DFT results

Hf-Ti-Hg compound Hf7Ti2Hg6 (P-3c1) by r2SCAN → E_f -0.01 eV atom⁻¹
ordered ZrSiTe0.5Se0.5 (P4mm) by r2SCAN → D_calc 5.85 g/cc, energy above the lowest-energy combination of other phases 9 meV/atom, cohesive energy 5.29 eV atom⁻¹, DOS at the Fermi level 0.15 per eV per atom
Ca2AsI (R-3m), Te-on-I substitution (Te_I) by a hydrogen-like model (on r2SCAN's band mass) (remark: a hydrogen-like estimate) → acceptor transition level relative to the valence band maximum 0.12 eV, energy separation between the deepest defect level and the nearest band edge 0.12 eV
Mg5Rh4Hg2 (P4/mmm), (001) surface by RPBE (remark: relaxed again to a c axis 8% longer than its try's) → Cl adsorption energy (RPBE) -0.03 eV